{"formula": "AlRh2NiC", "sg": "P4/mmm", "xc": "DFT (PBEsol)", "stiffness matrix element C33 [GPa]": 374.6, "stiffness matrix element C44 [GPa]": 33.29, "Poisson's ratio (Hill)": 0.371, "polycrystalline longitudinal elastic wave velocity vl [km/s]": 6.290, "transverse sound velocity vt of the polycrystalline aggregate [km/s]": 2.851, "θD from elastic constants [K]": 419.0}
{"formula": "tetragonal ordered Ba0.25Ca0.75S", "sg": "P4/mmm", "xc": "CAM-B3LYP+SOC", "stiffness matrix element C33 [GPa]": 115.9, "stiffness matrix element C44 [GPa]": 30.04, "Poisson's ratio (Hill)": 0.230, "polycrystalline longitudinal elastic wave velocity vl [km/s]": 5.757, "transverse sound velocity vt of the polycrystalline aggregate [km/s]": 3.410, "θD from elastic constants [K]": 377.9}
{"formula": "hexagonal NbSi2C3", "sg": "P6_3mc", "xc": "HSE06 hybrid DFT", "calculated VBM–CBM gap [eV]": 0.00}
{"formula": "HfMg5", "sg": "Cmmm", "xc": "HSE06 hybrid DFT", "remark": "without LO-TO splitting", "highest Γ-point phonon frequency [cm⁻¹]": 261}
{"formula": "orthorhombic ordered Ga0.5Al0.5BAs2", "sg": "Amm2", "xc": "r2SCAN meta-GGA", "remark": "without LO-TO splitting", "highest Γ-point phonon frequency [cm⁻¹]": 613}
{"formula": "tetragonal KHCl2", "sg": "I4/mcm", "xc": "DFT (PBEsol)", "remark": "without LO-TO splitting", "highest Γ-point phonon frequency [cm⁻¹]": 1013}
{"formula": "tetragonal ordered Hf0.5Ti0.5Au", "sg": "P4mm", "case": "pressurized to 10 GPa", "xc": "mBEEF", "calculated VBM–CBM gap [eV]": 0.00}
{"formula": "rhombohedral CuSnS3", "sg": "R-3", "case": "uniaxial strain ∥ [0001]: -1.5%", "xc": "rSCAN", "DOS near EF (about ±0.2 eV) [states/eV per atom]": 0.691}